Calculated properties

[LDA] Pb4SnGeBr12 (C2/m) (remark: doubtful: it includes the strain energy of another functional's geometry): energy of mixing from Pb2SnBr6 and Pb2GeBr6 in the R-3m structure = -0.851 meV/atom